Relaxed structures from a DFT study of interstitial Si at the C core of the 90° Shockley partial in SiC (F-43m)

They can include metastable forms and reference structures, such as a clean host or a free molecule. Learned potentials proposed many of the starting structures, and made any amorphous part.

The defect in the dipole's cell (C288Si289, charge +2), relaxed in r2SCAN:
577
Lattice="15.0888 -15.1411 0.0158 16.9147 15.1411 -0.0209 0 0 12.3218" pbc="T T T"
Si 15.608 -7.257 0.006
C 15.637 -5.368 0.008
C 20.933 -5.365 0.011
Si 22.706 -4.773 0.023
Si 6.604 -4.696 0.006
Si 17.421 -4.738 0.01
C 22.766 -2.869 0.03
C 27.888 -2.937 0.008
C 6.53 -2.807 0.001
C 12.184 -2.83 0.002
C 17.509 -2.849 0.014
Si 2.89 -2.195 0.004
Si 14.016 -2.203 0.008
Si 19.288 -2.223 0.022
C 2.634 -0.309 0.026
C 14.268 -0.318 0.009
C 19.453 -0.33 0.034
Si 16.054 0.319 0.008
Si 6.057 0.364 0.013
C 16.266 2.206 0.005
C 21.607 2.173 0.033
Si 18.057 2.844 0.011
Si 12.818 2.899 0.002
C 18.147 4.731 0.003
C 23.528 4.671 0.02
C 12.866 4.765 0.005
Si 25.34 5.316 0.003
Si 14.627 5.375 0.004
Si 19.935 5.36 0.011
C 9.344 7.254 -0.005
C 14.641 7.252 0.002
C 19.966 7.251 -0.002
Si 11.109 7.856 0.014
Si 16.404 7.885 -0.003
Si 21.753 7.891 0.002
C 11.093 9.726 0.035
C 16.374 9.771 -0.011
C 21.734 9.787 -0.01
Si 12.851 10.337 0.002
Si 18.138 10.407 -0.014
Si 14.516 12.891 -0.018
Si 21.218 0.296 0.051
Si 10.905 0.503 0.14
Si 23.457 2.77 0.113
Si 24.547 -2.333 0.153
C 25.116 -0.498 0.581
Si 8.808 0.509 1.167
C 26.643 -0.509 1.308
C 9.408 -2.737 1.447
C 13.064 -12.94 1.536
Si 14.83 -12.293 1.542
C 14.743 -10.407 1.543
C 20.035 -10.361 1.529
Si 11.135 -9.806 1.546
Si 16.513 -9.77 1.545
C 11.129 -7.894 1.541
C 16.493 -7.883 1.544
C 21.78 -7.873 1.539
Si 12.931 -7.257 1.546
Si 23.55 -7.287 1.549
Si 18.264 -7.249 1.545
C 12.961 -5.358 1.547
C 18.291 -5.366 1.547
C 7.551 -5.305 1.541
Si 9.367 -4.664 1.505
Si 14.764 -4.733 1.55
C 20.141 -2.864 1.549
C 3.835 -2.814 1.549
Si 26.997 -2.348 1.545
Si 11.329 -2.154 1.528
C 22.125 -0.371 1.502
Si 30.235 0.308 1.519
C 3.267 2.23 1.529
C 13.639 2.218 1.545
C 8.446 2.324 1.466
Si 26.271 2.726 1.541
Si 15.412 2.849 1.549
Si 4.988 2.908 1.514
Si 10.197 2.951 1.525
C 15.492 4.734 1.545
C 26.241 4.656 1.528
C 10.219 4.801 1.538
Si 6.7 5.408 1.508
Si 11.988 5.382 1.543
Si 17.267 5.369 1.546
C 17.293 7.257 1.539
C 22.664 7.25 1.542
Si 13.755 7.865 1.544
Si 19.07 7.893 1.538
C 13.731 9.74 1.544
C 19.048 9.785 1.53
Si 15.48 10.386 1.532
Si 20.827 10.432 1.529
C 15.4 12.271 1.521
Si 17.137 12.925 1.52
C 16.929 14.818 1.519
Si 7.544 -7.234 1.552
C 23.549 -5.433 1.556
Si 20.064 -4.751 1.552
Si 25.302 -4.84 1.616
C 14.86 -2.841 1.556
Si 21.911 -2.268 1.563
Si 16.666 -2.208 1.557
Si 5.619 -2.143 1.563
C 5.348 -0.256 1.61
C 11.743 -0.302 1.592
C 16.864 -0.318 1.564
Si 3.496 0.345 1.559
Si 13.48 0.326 1.567
Si 18.65 0.318 1.568
C 24.366 2.104 1.631
C 18.921 2.206 1.558
Si 20.74 2.834 1.582
C 20.828 4.723 1.555
Si 22.637 5.338 1.57
C 11.993 7.247 1.551
C 25.281 -2.99 1.697
Si 23.901 0.234 1.821
C 9.085 -0.277 2.891
Si 27.449 0.262 2.941
Si 8.6 -2.105 3.019
C 29.314 -0.341 2.997
Si 21.32 0.273 3.048
C 27.253 2.159 3.04
Si 29.048 2.821 3.048
Si 7.579 2.953 3.015
C 7.581 4.809 3.043
Si 14.493 12.909 3.046
C 15.725 -12.927 3.082
Si 17.475 -12.284 3.088
C 12.055 -10.424 3.079
C 17.4 -10.4 3.084
Si 13.843 -9.781 3.082
Si 19.155 -9.757 3.08
C 8.442 -7.889 3.088
C 13.825 -7.888 3.083
C 19.135 -7.883 3.083
Si 15.611 -7.256 3.085
Si 20.898 -7.27 3.082
Si 10.238 -7.232 3.079
C 15.644 -5.366 3.086
C 20.906 -5.41 3.088
C 10.256 -5.307 3.067
Si 22.672 -4.844 3.091
Si 12.078 -4.706 3.087
Si 17.429 -4.735 3.088
Si 6.656 -4.637 3.087
C 22.68 -3.014 3.087
C 27.874 -2.913 3.088
C 12.155 -2.808 3.099
C 17.527 -2.846 3.089
C 6.651 -2.672 3.087
Si 2.884 -2.198 3.084
Si 14.007 -2.193 3.099
Si 19.313 -2.223 3.09
C 2.645 -0.307 3.084
C 14.263 -0.308 3.128
C 19.523 -0.33 3.08
Si 0.853 0.323 3.068
Si 10.853 0.348 3.093
Si 16.056 0.325 3.114
C 11.01 2.239 3.062
C 16.265 2.213 3.094
C 21.643 2.162 3.109
C 5.824 2.356 3.066
Si 12.782 2.855 3.08
Si 18.056 2.852 3.096
C 12.844 4.736 3.084
C 18.149 4.741 3.088
C 23.541 4.68 3.116
Si 25.352 5.33 3.077
Si 9.343 5.405 3.074
Si 14.615 5.36 3.084
Si 19.94 5.372 3.092
C 14.634 7.24 3.083
C 9.341 7.261 3.081
C 19.975 7.269 3.08
Si 11.112 7.846 3.097
Si 16.4 7.879 3.079
Si 21.769 7.912 3.079
C 11.102 9.701 3.118
C 16.373 9.764 3.072
C 21.766 9.829 3.069
Si 12.843 10.347 3.085
Si 18.136 10.404 3.069
C 18.045 12.292 3.06
Si 24.365 -2.352 3.245
Si 6.021 0.506 3.212
Si 23.522 2.761 3.172
C 23.856 -0.512 3.681
Si 8.108 0.515 4.251
C 22.317 -0.498 4.411
C 26.773 -0.383 4.504
C 13.05 -12.941 4.608
Si 14.823 -12.299 4.619
C 14.741 -10.409 4.623
C 20.033 -10.358 4.63
Si 11.158 -9.778 4.619
Si 16.511 -9.772 4.624
C 11.143 -7.875 4.617
C 16.492 -7.885 4.625
C 21.781 -7.872 4.623
Si 18.262 -7.252 4.624
Si 23.549 -7.278 4.638
Si 7.545 -7.229 4.628
Si 12.94 -7.247 4.622
C 12.972 -5.353 4.621
C 18.29 -5.371 4.627
C 23.55 -5.42 4.644
C 7.551 -5.304 4.627
Si 20.062 -4.764 4.626
Si 9.365 -4.664 4.619
Si 14.774 -4.73 4.626
C 20.139 -2.886 4.628
C 3.819 -2.833 4.618
C 14.879 -2.841 4.629
C 9.4 -2.738 4.617
Si 21.912 -2.327 4.611
Si 26.983 -2.281 4.607
Si 16.688 -2.205 4.63
Si 5.585 -2.144 4.624
C 16.921 -0.317 4.635
Si 3.435 0.337 4.642
Si 18.721 0.317 4.622
Si 30.184 0.306 4.558
C 3.26 2.231 4.618
C 13.625 2.223 4.628
C 18.938 2.208 4.63
C 8.438 2.326 4.55
Si 20.758 2.827 4.626
Si 26.353 2.812 4.612
Si 4.984 2.914 4.618
Si 10.191 2.907 4.6
Si 15.407 2.85 4.628
C 15.488 4.735 4.627
C 20.834 4.723 4.63
C 26.284 4.711 4.607
C 10.214 4.775 4.611
Si 6.701 5.406 4.594
Si 11.982 5.371 4.626
Si 17.265 5.369 4.625
Si 22.64 5.353 4.633
C 11.991 7.236 4.634
C 17.291 7.255 4.621
C 22.663 7.262 4.62
Si 13.753 7.861 4.623
Si 19.069 7.888 4.62
C 13.73 9.735 4.618
C 19.045 9.778 4.611
Si 15.476 10.391 4.608
Si 20.822 10.423 4.608
C 15.391 12.281 4.59
Si 17.131 12.929 4.594
C 16.913 14.822 4.576
Si 25.311 -4.831 4.67
C 25.295 -2.976 4.709
Si 11.286 -2.154 4.653
C 5.175 -0.283 4.679
C 11.555 -0.268 4.7
Si 13.408 0.341 4.657
C 24.566 2.142 4.704
Si 25.028 0.256 4.873
C 7.831 -0.283 5.959
Si 27.602 0.258 6.042
C 10.272 -5.33 6.147
C 27.87 -2.925 6.142
Si 8.322 -2.137 6.091
C 19.63 -0.335 6.119
C 29.388 -0.343 6.107
Si 21.514 0.26 6.058
C 21.696 2.158 6.135
C 27.282 2.155 6.138
C 5.877 2.26 6.143
Si 29.062 2.831 6.136
Si 7.588 2.941 6.103
C 7.58 4.799 6.13
Si 25.359 5.341 6.146
C 16.374 9.771 6.15
Si 18.138 10.408 6.148
C 18.047 12.296 6.138
Si 14.496 12.901 6.126
C 15.717 -12.927 6.162
Si 17.468 -12.282 6.168
C 12.061 -10.416 6.16
C 17.4 -10.394 6.166
Si 13.847 -9.776 6.164
Si 19.153 -9.738 6.162
C 8.446 -7.882 6.169
C 13.827 -7.883 6.164
C 19.141 -7.863 6.165
Si 15.613 -7.253 6.166
Si 10.246 -7.238 6.157
Si 20.91 -7.248 6.163
C 15.647 -5.362 6.168
C 20.933 -5.371 6.17
Si 22.705 -4.78 6.183
Si 6.605 -4.694 6.166
Si 12.09 -4.715 6.161
Si 17.434 -4.733 6.168
C 22.765 -2.887 6.185
C 6.53 -2.805 6.163
C 12.189 -2.825 6.162
C 17.538 -2.842 6.17
Si 2.89 -2.195 6.165
Si 14.022 -2.198 6.166
Si 19.335 -2.222 6.161
C 2.633 -0.308 6.187
C 14.273 -0.314 6.168
Si 0.835 0.321 6.155
Si 16.062 0.323 6.156
Si 6.058 0.364 6.175
C 16.271 2.211 6.169
C 11.065 2.35 6.157
Si 18.067 2.847 6.162
Si 23.547 2.782 6.168
Si 12.815 2.901 6.166
C 18.15 4.732 6.168
C 23.549 4.694 6.167
C 12.864 4.767 6.169
Si 9.343 5.395 6.151
Si 14.625 5.378 6.166
Si 19.941 5.353 6.165
C 19.969 7.248 6.164
C 9.341 7.255 6.162
C 14.64 7.253 6.164
Si 11.109 7.85 6.175
Si 16.403 7.887 6.159
Si 21.754 7.894 6.157
C 11.093 9.713 6.194
C 21.735 9.789 6.151
Si 12.843 10.346 6.152
Si 24.545 -2.333 6.291
Si 10.902 0.505 6.303
C 25.109 -0.51 6.646
Si 8.808 0.51 7.33
C 26.633 -0.508 7.427
C 9.409 -2.735 7.609
Si 18.702 0.306 7.646
Si 30.212 0.307 7.648
C 8.445 2.325 7.629
C 13.062 -12.94 7.692
Si 14.829 -12.294 7.702
C 14.743 -10.406 7.704
C 20.035 -10.358 7.691
Si 11.145 -9.8 7.699
Si 16.514 -9.768 7.706
C 11.134 -7.889 7.701
C 16.496 -7.882 7.706
C 21.78 -7.866 7.703
Si 12.935 -7.253 7.704
Si 23.547 -7.276 7.717
Si 7.548 -7.229 7.71
Si 18.267 -7.246 7.706
C 12.966 -5.355 7.707
C 18.298 -5.362 7.709
C 23.546 -5.415 7.73
C 7.552 -5.302 7.703
Si 9.369 -4.662 7.665
Si 14.77 -4.731 7.708
Si 20.073 -4.745 7.71
C 20.16 -2.855 7.712
C 3.835 -2.815 7.71
C 14.87 -2.838 7.712
Si 21.94 -2.258 7.716
Si 26.997 -2.345 7.682
Si 11.331 -2.153 7.688
Si 16.68 -2.209 7.703
Si 5.619 -2.143 7.725
C 22.203 -0.358 7.685
C 16.9 -0.319 7.688
Si 3.496 0.346 7.719
Si 13.482 0.328 7.723
C 24.403 2.147 7.75
C 3.267 2.232 7.69
C 13.641 2.22 7.706
C 18.963 2.192 7.702
Si 26.3 2.742 7.671
Si 20.79 2.793 7.668
Si 4.988 2.91 7.675
Si 15.414 2.851 7.707
Si 10.195 2.952 7.688
C 15.493 4.736 7.706
C 20.851 4.691 7.712
C 26.253 4.668 7.684
C 10.218 4.802 7.701
Si 6.7 5.413 7.671
Si 11.987 5.383 7.707
Si 17.267 5.369 7.704
Si 22.644 5.352 7.695
C 11.992 7.247 7.715
C 17.293 7.257 7.7
C 22.666 7.256 7.7
Si 13.753 7.868 7.703
Si 19.071 7.891 7.698
C 13.727 9.744 7.697
C 19.048 9.784 7.691
Si 15.477 10.39 7.687
Si 20.827 10.432 7.69
C 15.393 12.275 7.668
Si 17.131 12.928 7.673
C 16.914 14.819 7.666
Si 25.308 -4.843 7.767
C 25.293 -3.003 7.83
C 5.347 -0.256 7.771
C 11.744 -0.301 7.752
Si 24.047 0.273 7.871
C 9.086 -0.278 9.053
C 29.331 -0.343 9.145
Si 21.174 0.221 9.142
Si 27.472 0.232 9.078
C 15.724 -12.927 9.242
Si 17.476 -12.282 9.249
C 12.05 -10.435 9.24
C 17.402 -10.396 9.245
Si 13.842 -9.785 9.243
Si 19.158 -9.75 9.242
C 13.823 -7.893 9.244
C 19.141 -7.873 9.246
Si 15.61 -7.258 9.246
Si 20.905 -7.252 9.245
Si 10.24 -7.234 9.238
C 15.642 -5.369 9.247
C 10.256 -5.31 9.229
Si 12.078 -4.707 9.246
Si 17.426 -4.74 9.248
Si 6.655 -4.639 9.249
C 17.519 -2.852 9.248
C 27.881 -2.916 9.235
C 6.651 -2.674 9.249
Si 2.881 -2.198 9.243
Si 19.299 -2.245 9.246
Si 8.6 -2.105 9.181
C 19.444 -0.351 9.214
C 2.64 -0.307 9.241
Si 0.846 0.322 9.22
C 27.243 2.131 9.197
C 11.01 2.239 9.222
C 16.278 2.208 9.244
C 5.825 2.358 9.227
Si 18.071 2.842 9.241
Si 29.057 2.81 9.207
Si 12.783 2.855 9.24
Si 23.533 2.869 9.212
Si 7.579 2.956 9.177
C 12.845 4.736 9.245
C 18.155 4.731 9.241
C 7.581 4.812 9.205
Si 25.365 5.335 9.226
Si 9.343 5.409 9.236
Si 14.615 5.361 9.244
Si 19.945 5.358 9.243
C 14.633 7.242 9.242
C 9.342 7.267 9.244
C 19.978 7.258 9.237
Si 16.399 7.88 9.238
Si 21.768 7.908 9.239
C 16.37 9.767 9.23
C 21.766 9.825 9.23
Si 12.847 10.345 9.24
Si 18.134 10.405 9.228
C 18.041 12.293 9.216
Si 14.501 12.907 9.198
C 8.444 -7.892 9.25
C 20.919 -5.379 9.256
Si 22.683 -4.789 9.266
C 22.709 -2.915 9.281
C 12.157 -2.809 9.258
Si 14.01 -2.195 9.254
C 14.275 -0.31 9.276
Si 10.855 0.347 9.253
Si 16.07 0.321 9.251
C 21.709 2.107 9.309
C 23.541 4.719 9.268
Si 11.113 7.851 9.26
C 11.102 9.708 9.28
Si 24.44 -2.318 9.355
Si 6.021 0.507 9.373
C 24.432 -0.425 9.56
Si 23.206 0.641 10.34
Si 8.108 0.515 10.412
C 26.992 -0.43 10.732
Si 30.195 0.299 10.718
C 8.438 2.327 10.711
C 16.918 14.821 10.735
C 13.047 -12.949 10.772
Si 14.825 -12.302 10.781
C 14.738 -10.413 10.785
C 20.035 -10.354 10.791
Si 11.153 -9.803 10.782
Si 16.511 -9.772 10.786
C 11.129 -7.896 10.778
C 16.491 -7.886 10.787
C 21.784 -7.863 10.784
Si 12.933 -7.259 10.783
Si 23.552 -7.266 10.797
Si 7.543 -7.235 10.792
Si 18.263 -7.249 10.786
C 12.964 -5.363 10.782
C 18.287 -5.367 10.791
C 23.556 -5.399 10.806
C 7.55 -5.31 10.788
Si 20.058 -4.752 10.796
Si 25.316 -4.812 10.832
Si 9.364 -4.668 10.78
Si 14.767 -4.737 10.787
C 20.125 -2.868 10.803
C 3.817 -2.834 10.778
C 14.869 -2.847 10.789
C 9.4 -2.74 10.778
Si 21.891 -2.279 10.818
Si 27.043 -2.321 10.787
Si 11.287 -2.157 10.813
Si 16.672 -2.213 10.79
Si 5.583 -2.145 10.785
C 21.861 -0.394 10.807
C 5.173 -0.283 10.838
C 16.891 -0.324 10.79
Si 3.432 0.337 10.801
Si 13.416 0.338 10.812
Si 18.666 0.31 10.795
C 3.26 2.232 10.778
C 13.629 2.219 10.784
C 18.935 2.196 10.785
Si 15.411 2.845 10.783
Si 20.739 2.829 10.824
Si 26.399 2.763 10.765
Si 4.984 2.916 10.779
Si 10.192 2.906 10.76
C 15.491 4.731 10.784
C 20.832 4.714 10.785
C 26.245 4.653 10.771
C 10.216 4.774 10.77
Si 6.703 5.412 10.755
Si 11.983 5.372 10.787
Si 17.267 5.364 10.782
Si 22.63 5.352 10.809
C 11.991 7.24 10.796
C 17.292 7.252 10.778
C 22.661 7.255 10.784
Si 13.754 7.862 10.783
Si 19.069 7.886 10.777
C 13.73 9.737 10.779
C 19.044 9.776 10.768
Si 15.478 10.39 10.768
Si 20.82 10.422 10.768
C 15.393 12.281 10.751
Si 17.134 12.928 10.754
C 25.313 -2.935 10.872
C 11.562 -0.271 10.857
C 24.377 2.033 10.885
Si 25.338 0.128 11.102
C 7.829 -0.284 12.118
C 15.718 -12.928 12.324
Si 17.469 -12.283 12.329
C 12.053 -10.426 12.324
C 17.4 -10.395 12.327
Si 13.844 -9.781 12.326
Si 19.154 -9.737 12.323
C 8.438 -7.901 12.329
C 13.821 -7.889 12.325
C 19.142 -7.861 12.326
Si 10.238 -7.25 12.321
Si 20.911 -7.245 12.325
C 10.268 -5.34 12.308
Si 12.085 -4.721 12.323
Si 8.321 -2.138 12.252
C 29.452 -0.351 12.301
Si 27.698 0.24 12.286
Si 0.837 0.32 12.32
C 27.266 2.128 12.312
C 5.877 2.26 12.303
C 11.067 2.349 12.315
Si 29.067 2.826 12.303
Si 7.589 2.941 12.262
C 7.581 4.799 12.289
Si 9.345 5.395 12.308
C 18.047 12.296 12.299
